Calculated properties

| Crystal | Space group | Functional | Remark | ΔE_mix vs. Pn-3m Mg3As2 and Pn-3m Mg3Sb2 [meV/atom] |
|---|---|---|---|---|
| Mg6SbAs3 | R-3m | GGA-PBEsol | doubtful: the cell and its end members may not have kept one structure | 2.713 |